Computed values

surface decomposition of SiBr3* to SiBr2* + Br* on the Si termination of NbSi2(10-12) by r²SCAN+rVV10//rev-vdW-DF2 (remark: not checked against measurements) → energy of reaction with all species adsorbed separately -0.54 eV
amorphous SiO2 with 4.1 OH per nm², reaction O-H* + Hf(MeCp)2Me(OMe) → O-Hf(MeCp)2(OMe)* + CH4 (Hf(MeCp)2Me(OMe) = methoxo(methyl)bis(methylcyclopentadienyl)hafnium), 1.45 nm² cell by r²SCAN+rVV10 (remark: not checked against measurements; one patch of a glass that a learned potential made; the reference surface relaxed to a lower form; the slab has a lower form) → reaction energy between isolated reactants and isolated products -2.88 eV
elementary step Mo(acac)2* + O* → Mo(CH3C(O)CC(CH3)O)(acac)* + OH* over Mo(110), acac: acetylacetonate by r²SCAN+rVV10//rev-vdW-DF2 (remark: this method puts whole depositions too far uphill) → energy of reaction with all species adsorbed separately 0.57 eV
the reaction CCCHCHCC* → CHCHCC* + C2* on Si/Ti-terminated C54-TiSi2(131) (axes a < b < c) by r²SCAN+rVV10//rev-vdW-DF2 (remark: not checked against measurements) → energy of reaction with all species adsorbed separately 0.08 eV
surface reaction CH3C(O)2CHC(CH2)O* + O* ⟶ CH3C(O)2CHC(CH)O* + OH* on the Ru(10-11) slab by rev-vdW-DF2 (remark: not checked against measurements) → energy of reaction with all species adsorbed separately 0.65 eV
the reaction Al(CH3)ClF* → Al(CH3)F* + Cl* on Al-terminated Al3Ti(110) by optB88-vdW//rev-vdW-DF2 (remark: this method puts whole depositions too far uphill) → energy of reaction with all species adsorbed separately 0.26 eV
otherwise clean Si(001)-2×1 in which one As atom replaces the first atom's dimer partner, reaction H* + H* → H2(g) (recombinative desorption) at neighbouring atoms of two dimers in one row (Si-H and Si-H), surface supercell of 2.36 nm² by RPBE//r²SCAN+rVV10 (remark: not checked against measurements; a bare dimer is flat rather than buckled in some state) → ΔE_rxn (separated products) 1.74 eV, surface reaction energy excluding product desorption 1.96 eV
H-terminated Si(110) (one H per top-layer Si atom), reaction Si-H* + SiH3Cl → Si-Cl* + SiH4, supercell area of 1.25 nm² by r²SCAN+rVV10 (remark: not checked against measurements) → adsorbed-product state energy with respect to the isolated reactants -0.16 eV, reaction energy between isolated reactants and isolated products -0.04 eV, byproduct desorption energy, E_des 0.12 eV
reaction Al(CH3)2(Cp)* → Al(CH3)2* + (Cp)* on Al-terminated γ-TiAl(110) by r²SCAN+rVV10//rev-vdW-DF2 (remark: this method puts whole depositions too far uphill; the slab's lower magnetic state isn't used) → energy of reaction with all species adsorbed separately 0.07 eV
formation of cyclo[CCCCHCHCH]* and H* from cyclo[CCCHCHCHCH]* on the Ir(211) facet by optB88-vdW//rev-vdW-DF2 (remark: not checked against measurements) → energy of reaction with all species adsorbed separately -0.12 eV
elementary step TaI5* + SiCl3* → TaI4* + SiCl3I* on Si-terminated TaSi2(10-12) by rev-vdW-DF2 (remark: this method puts whole depositions too far uphill) → energy of reaction with all species adsorbed separately 0.14 eV
the reaction CHCHCCHCHC* → CCHCHCCHC* + H* on Ni(111) by optB88-vdW//rev-vdW-DF2 (remark: not checked against measurements) → energy of reaction with all species adsorbed separately -0.01 eV
the reaction NiI* → Ni* + I* on Al/Ni-terminated NiAl(110) by r²SCAN+rVV10//rev-vdW-DF2 (remark: this method puts whole depositions too far uphill) → energy of reaction with all species adsorbed separately 0.16 eV
surface reaction AlHCl_ads → AlCl_ads + H_ads on single-crystal Cu(111) by rev-vdW-DF2 (remark: this method puts whole depositions too far uphill) → energy of reaction with all species adsorbed separately -0.25 eV
the reaction CH3O* → CH3* + O* on Al/Ir-terminated IrAl(110) by r²SCAN+rVV10//rev-vdW-DF2 (remark: not checked against measurements) → energy of reaction with all species adsorbed separately -0.29 eV
Si3H8(ads) → SiH3SiHSiH3(ads) + H(ads) on hexagonal MoSi2(10-11) (Si termination) by r²SCAN+rVV10//rev-vdW-DF2 (remark: not checked against measurements) → energy of reaction with all species adsorbed separately -1.40 eV
surface reaction cyclo[CH2CH2CH2CH2CH](ads) → cyclo[CH2CH2CH2CHCH](ads) + H(ads) on CoAl(110) with mixed Al/Co termination by r²SCAN+rVV10//rev-vdW-DF2 (remark: not checked against measurements; the slab's lower magnetic state isn't used) → energy of reaction with all species adsorbed separately -0.93 eV
TiN(100) (clean surface), reaction Mo(PhEt)2 → Mo(PhEt)* + PhEt* (Mo(PhEt)2 = bis(ethylbenzene)molybdenum) at a full inhibitor layer of bis(dimethylamino)dimethylsilane (bound by SiMe2(NMe2)2 → SiC4H12N* + C2H6N*; 1.1 per nm²), less one molecule per cell,, supercell area of 1.78 nm² by optB88-vdW//r²SCAN+rVV10 (remark: not checked against measurements; a structure isn't fully relaxed) → adsorbed-product state energy with respect to the isolated reactants -2.39 eV
surface reaction SiClCH3(a) → CH3(a) + SiCl(a) over Si-terminated PtSi(011) (axes b < a < c) by RPBE//rev-vdW-DF2 (remark: not checked against measurements) → energy of reaction with all species adsorbed separately -0.54 eV
the reaction CCHCHCHCCHCH2CO* + O* → CCHCHCHCCCH2CO* + OH* on Rh(211) by r²SCAN+rVV10//rev-vdW-DF2 (remark: not checked against measurements; the slab's lower magnetic state isn't used) → energy of reaction with all species adsorbed separately -0.36 eV
amorphous MoO3 with 4.1 OH per nm² (a model of molybdenum's native oxide), reaction O-H* + MoCl5 → O-MoCl4* + HCl at a full inhibitor layer of ethanol (bound by EtOH + OH* → C2H5O* + H2O; 3.4 per nm²), 1.46 nm² cell by rev-vdW-DF2//r²SCAN+rVV10 (remark: not checked against measurements; one patch of a glass that a learned potential made) → reaction energy between isolated reactants and isolated products 0.00 eV
reaction of adsorbed WCl5 with adsorbed AlH3Cl to form adsorbed WHCl5 and AlH2Cl on W(110) by RPBE//rev-vdW-DF2 (remark: this method puts whole depositions too far uphill; a pose with a barely broken bond is lower) → energy of reaction with all species adsorbed separately 1.06 eV
clean GaN(10-10), reaction Zn(C2H5)2(g) → ZnC2H5* + C2H5* (dissociative adsorption; ZnC2H5 goes to the N atom and C2H5 to the Ga atom) at two bonded surface atoms (bare Ga and bare N), 1.32 nm² cell by ωB97M-V//r²SCAN+rVV10 (remark: not checked against measurements) → reaction energy relative to the separated reactants -2.79 eV
surface decomposition of CH3NH* to CH2NH* + H* on the Al termination of RuAl(100) by r²SCAN+rVV10//rev-vdW-DF2 (remark: not checked against measurements) → energy of reaction with all species adsorbed separately 0.87 eV
hydrogenated amorphous silicon nitride (a-SiN:H, 20 at.% H, Si44N62H26 supercell), reaction Si-N + CH3OH → Si-OCH3 + H-N of one molecule with one Si-N bond, at one 1.79 Å bond picked for a low transition state and for a low product, with the attacked Si bonded to 1 H and 3 N, and the leaving N to 1 H and 2 Si at angles of 109° and 136° to the bond by rev-vdW-DF2 on r²SCAN+rVV10 geometries (remark: the same calculation in r2SCAN+rVV10 missed its lab check on reaction energies; the glass is a bond-switching model; the molecule falls apart with next to no barrier; includes a lasting rearrangement of the glass) → ΔE_rxn (vs. free molecule + empty glass, negative = favourable) -0.98 eV
Y2Si2O7 with an amorphous structure, reaction Y-O + H2O → Y-OH + H-O of one molecule with one Y-O bond, for one 2.19 Å bond chosen as representative, with 7 O around the Y under attack and 1 Si plus 2 Y around the leaving O, at 108° and 141° to the bond by rev-vdW-DF2 on r²SCAN+rVV10 geometries (remark: the same calculation in r2SCAN+rVV10 missed its lab check on reaction energies; a learned potential made the glass; other bonds change too; the search is unsure in glasses with a metal; the attacked bond doesn't fully break) → ΔE_rxn (vs. free molecule + empty glass, negative = favourable) 0.43 eV
the reaction Al(C2H5)3Br* → Al(C2H5)3* + Br* on Al-terminated Al3Ta(110) by r²SCAN+rVV10//rev-vdW-DF2 (remark: this method puts whole depositions too far uphill) → energy of reaction with all species adsorbed separately -0.50 eV
elementary step AlH(CH3)Cl* → AlH(CH3)* + Cl* at the Al/Rh-terminated (110) surface of RhAl by r²SCAN+rVV10//rev-vdW-DF2 (remark: this method puts whole depositions too far uphill; a bond is so stretched that an adsorbate may be little more than its pieces) → energy of reaction with all species adsorbed separately -0.06 eV
amorphous Ta2O5 with 4.7 OH per 100 Å² of surface, reaction O-H* + MoO2Cl2 → O-MoO2Cl* + HCl at a full inhibitor layer of acetic acid (bound by AcOH + OH* → C2H3O2* + H2O; 3.9 per nm²), less one molecule per cell,, supercell area of 1.27 nm² by optB88-vdW//r²SCAN+rVV10 (remark: not checked against measurements; one patch of a glass that a learned potential made; other bonds change too; the slab has a lower form) → adsorbed-product state energy with respect to the isolated reactants -1.00 eV, reaction energy between isolated reactants and isolated products -0.63 eV
decomposition of surface-bound SiHCl3 to SiHCl2* and Cl* on Ru/Si-terminated CsCl-type RuSi (110) by RPBE//rev-vdW-DF2 (remark: not checked against measurements) → energy of reaction with all species adsorbed separately -0.87 eV
the reaction SiCl3N(CH3)2* → SiCl2N(CH3)2* + Cl* on Si-terminated NiSi2(111) by RPBE//rev-vdW-DF2 (remark: not checked against measurements) → energy of reaction with all species adsorbed separately -0.69 eV
m-HfO2(-111) surface with mixed hydroxylation, 2.3 bridging and 2.3 terminal OH per nm², reaction O-Hf(C5H5)(NMe2)2* + OH → O-Hf(C5H5)(NMe2)(OH)* + NMe2 (ligand's substitution by a radical; following O-H* + HfCp(NMe2)3 → O-Hf(C5H5)(NMe2)2* + HNMe2; the grafted Hf is bonded to two O of the surface), surface supercell of 1.31 nm² by ωB97M-V//r²SCAN+rVV10 (remark: not checked against measurements) → energy of the separated products relative to the separated reactants -2.05 eV